Calculated properties

Crystal; Symmetry; System; Method; Remark; Result; expt.
Pb4 Se3 Sn1 Te2; R-3m; -; mBEEF; -; calculated direct gap E_g,dir 0.604 eV; -
Mo2 N1; P4_2/mnm; lattice fixed to that of V2N; N12-SX; -; calculated energy gap 0.00 eV; unstrained Mo2 N1 (phase not stated): band gap = 0 eV (a metal, no gap)
Cu3Ag3In2; R-3m; +1.5% biaxial strain in the (10-10) plane; PBEsol; doubtful: the k-mesh, or the interpolation on it, may be too coarse; density of electronic states g(E) within roughly 0.2 eV on either side of the Fermi level 0.296 states/eV per atom; -
Ga1 Mg1 N3 Si1; Cc; -; r2SCAN; -; mean distance between the magnesium site and the 4 closest atoms 2.095 Å; -
Mg1 Pd2 Sc1; Cmmm; -; r2SCAN; -; density of electronic states g(E) within roughly 0.2 eV on either side of the Fermi level 0.492 states/eV per atom; -
ordered Sc0.5In0.25Ga0.25N; Ima2; under 7.5 GPa; PET-MAD-S 1.6+D3(BJ) (machine-learned potential); -; volume per atom 13.2 Å³/atom; -
Ge1 Pt1 Si1 Ti2; I4/m; -; optB88-vdW; -; density of electronic states g(E) within roughly 0.4 eV on either side of the Fermi level 0.686 states/eV per atom; -
La1 Mg2 O6 Ta1; R-3; under 2.5 GPa; r2SCAN; -; volume change -1.486 %; -
Cd3ZnS4; R-3m; -; MACE-MPA-0 (machine-learned potential); -; volume per atom 19.8 Å³/atom; -
Ca1 Co1 Ni1 Si2; I-4m2; lattice fixed to that of CaCoNiGe2; LDA; -; calculated energy gap 0.00 eV; -
Ti2CoNiSi2; R3m; +3% biaxial strain in the (0001) plane, other dimensions held; r2SCAN; -; "average nearest-neighbor distance 2.387 Å; distance from nickel to the closest atom in its first coordination shell 2.389 Å; distance from Ni to its farthest first-shell neighbor 2.442 Å"; -
Al1 Ca1 Pt2 Si1; P4/nmm; -; PET-MAD-S 1.6 (machine-learned potential); -; softest optical mode frequency at q = 0 (negative if unstable) 53.74 cm^-1; -
corundum-type V2O3; R-3c; -; TM; -; "density of electronic states g(E) within roughly 0.2 eV on either side of the Fermi level 0.587 states/eV per atom; DOS spin polarization near E_F 94.02 %; largest local magnetic moment (spin contribution) 1.859 Bohr magnetons"; ordered moment = 1.2 μB (for V)
Na1 O4 U1; R-3m; ε_biax = +3.6% in the (0001) plane, all other strains zero; PBEsol; -; "density of electronic states g(E) within roughly 0.2 eV on either side of the Fermi level 0.446 states/eV per atom; ΔE vs. the undeformed cell 32.07 meV per atom; mean in-plane stress σ_∥ (positive = tensile) 9.618 GPa"; -
Hf2 S4 Se2 Sn1; P3m1; +1.5% (0001) biaxial strain; r2SCAN+D3(BJ); -; "cell parameter a 3.735 Å; unit cell dimension c 17.88 Å; D_calc 5.855 g cm⁻³; average nearest-neighbor distance 2.591 Å; distance from selenium to the closest atom in its first coordination shell 2.674 Å; distance from Se to its farthest first-shell neighbor 2.682 Å"; -
ordered Hf0.5Zr0.5S1.5Se0.5; Pm; -; vdW-DF2; without LO-TO splitting; maximum zone-center phonon frequency (no LO-TO splitting) 296 cm^-1; -